HSE06 run on Sn2Au2PdSb2 (C2/m) (remark: doubtful: it includes the strain energy of another functional's geometry) finished: formation energy = -0.24 eV per atom
AM05 run on Zr3Ba2O8 (C2/m), Ta_{Zr} (site 1 of 2), substitution level 1/6 finished: calculated widest gap near the Fermi level = 3.777 eV, calculated gap between filled and empty levels = 0.000 eV